Simulation summary

AgCu2TeSe4 in I-42m, #121 by r2SCAN+rVV10 (remark: elastically unstable) => mass density 5.79 g/cm^3
Cu2Ti3Nb(PO4)6 in R3 by r2SCAN+U => mass density 3.42 g/cm^3
AuGe2Te4 in P-42m, #111 by r2SCAN+rVV10 => mass density 6.51 g/cm^3
Sr2Pt4ZnSn3 in P-4m2, #115 by r2SCAN => mass density 10.2 g/cm^3
InTi3S6 in P-3m1, #164 by r2SCAN+rVV10 => mass density 3.80 g/cm^3
Ag2CuNiO4 in P2/m, #10 by r2SCAN+U => mass density 7.19 g/cm^3
Th2Co17 in R-3m, #166 by r2SCAN => mass density 9.96 g/cm^3
YSc3Mg4 in P4/mmm, #123 by r2SCAN => mass density 2.73 g/cm^3
SnMo(PO4)2 in C2/m by r2SCAN+U => mass density 4.21 g/cm^3
Heusler Pd2HfSn in Fm-3m, #225 by r2SCAN (remark: elastically unstable) => mass density 12 g/cm^3
Ba4Sr3Au in P4/mmm by r2SCAN => mass density 3.95 g/cm^3
CsNb(PO4)2 in C2/m, #12 by r2SCAN => mass density 3.40 g/cm^3